Calculated properties

reaction Mo(EtCp)2* + H* → Mo(EtCp)* + EtCpH* on Mo(110), EtCpH: 1-ethylcyclopentadiene / optB88-vdW//rev-vdW-DF2 (remark: this method puts whole depositions too far uphill) / reaction energy (each species adsorbed separately): 0.74 eV
Al(N(CH3)3)* decomposition to Al* and N(CH3)3* on aluminum-terminated Al3Ti(110) / RPBE//rev-vdW-DF2 (remark: this method puts whole depositions too far uphill) / reaction energy (each species adsorbed separately): -0.02 eV
AlN(10-10) surface without adsorbates, reaction Sc (adatom) + Al (top layer) → Sc (top layer) + Al (adatom) (an adatom's exchange into the top layer), surface cell area 1.23 nm² / rev-vdW-DF2//r2SCAN+rVV10 (remark: not checked against measurements) / reaction energy: -0.34 eV / reaction energy (to the product, at the best site found): -0.44 eV
bare W(110), reaction HfCp(OMe)3 → Hf(C5H5)(OMe)2* + OMe* (HfCp(OMe)3 = (cyclopentadienyl)trimethoxohafnium), 1.13 nm² cell / RPBE//r2SCAN+rVV10 (remark: not checked against measurements) / reaction energy (from the separated reactants to the adsorbed products): -0.92 eV